At the r2SCAN level, NaIn3P2S2 (space group P-4m2) shows a harmonic mean of the directional hole effective masses of 0.414 m_e. At the optB88-vdW level, LaRu2Si2N (space group I4/mmm) shows a near-Fermi-level density of states (DOS, window half-width ≈ 0.2 eV) of 0.266 states/eV per atom. According to HSE06, TiRuAl2 intermetallic (space group F-43m) has a volume of 14 Å³ per atom. At the r²SCAN+SOC level, yttrium zinc carbide (Y2ZnC) (space group P63/mmc) shows a near-Fermi-level density of states (DOS, window half-width ≈ 0.2 eV) of 0.928 states/eV per atom. At the MS-PBEl level, calcium vanadium oxide (CaVO3) (space group R3c) (on the lattice of CaNbO3) shows a magnetization M of 0.2 μB/atom. According to HSE06+D3, solid hydrogen peroxide (HO) (space group P41212) (+1.6% biaxial strain in the (110) plane) has a lowest optical phonon frequency at Γ (imaginary shown as negative) of 86.75 1/cm. At the r2SCAN level, Al3B2As5 (space group Imm2) (+1.5% biaxial strain in the (100) plane) shows a lowest optical phonon frequency at Γ (imaginary shown as negative) of 83.79 1/cm. At the PBEsol level, FePd intermetallic (space group I41/amd) (+1% biaxial strain in the (001) plane, other dimensions held) shows a lowest optical phonon frequency at Γ (imaginary shown as negative) of 159.8 1/cm. According to WC, HfSn2GeO8 (space group Cmmm) (remark: doubtful: it includes the strain energy of another functional's geometry) has a formation energy of -2.1 eV per atom. According to PET-MAD-S 1.6 (machine-learned potential), ZnGaAsS (space group R3m) has a volume of 21 Å³ per atom. At the r2SCAN level, Ta2NbV2 (space group Amm2) shows a formation energy of 0.0 eV per atom. According to r²SCAN+SOC, TaVGa intermetallic (space group Imma) has a formation energy of -0.3 eV per atom. At the HISS level, In2AlN2As (space group P3m1) shows a computed band-gap energy of 0.0 eV. At the MACE-MPA-0 (machine-learned potential) level, Ca2RhAgGa intermetallic (space group Imm2) shows a lowest optical phonon frequency at Γ (imaginary shown as negative) of 69.73 1/cm. According to PBEsol on HSE06 bands with spin–orbit coupling, indium aluminum phosphide (InAl2P3) (space group P3m1) (+1% biaxial strain in the (0001) plane) has an isotropically averaged electron mobility μ_e at 300 K of 301.9 cm²/(V s), an electron mobility at 300 K averaged over directions in the strained plane of 328.4 cm²/(V s), a μ_e at 300 K (⊥ strained plane) of 248.9 cm²/(V s), a μ_p at 300 K (isotropic average) of 106.7 cm²/(V s), an average μ_h in the strain plane at 300 K of 148.7 cm²/(V s) and a p-type carrier mobility at 300 K, perpendicular to the plane of applied strain of 22.77 cm²/(V s). According to HSE06, VMnAl2 intermetallic (space group F-43m) (-1% uniaxial strain along [110]) has a volume of 12 Å³ per atom. According to HSE06, GaAl2B2As5 (space group R3m) has a computed band-gap energy of 1.0 eV. According to r2SCAN, Co2Pt8ZnCd intermetallic (space group I4/mmm) has a lowest optical phonon frequency at Γ (imaginary shown as negative) of -73.80 1/cm. At the r2SCAN level, manganese platinum nickel nitride (MnPtNi2N) (space group P4/mmm) shows a near-Fermi-level density of states (DOS, window half-width ≈ 0.4 eV) of 0.699 states/eV per atom, a spin polarization near the Fermi level of -25.80 % and a largest single-site spin moment (m_max) of 3.332 μB. According to TM, Mg2ZrS3O (space group Cm) has a formation energy of -1.8 eV per atom. At the PBEsol level, BaIrSiO6 (space group P312) (remark: doubtful; without LO-TO splitting) shows a top zone-centre optical mode of 735 1/cm. According to WC, Bi2O2Se (space group I4/mmm) (remark: without LO-TO splitting) has a top zone-centre optical mode of 434 1/cm. According to PET-OMAD-S (machine-learned potential), strontium cadmium sulfide (SrCd3S4) (space group P4/mmm) has a lowest optical phonon frequency at Γ (imaginary shown as negative) of 28.97 1/cm. At the rev-vdW-DF2 level, Lu3GaN (space group Pm-3m) shows a formation energy of -1.1 eV per atom.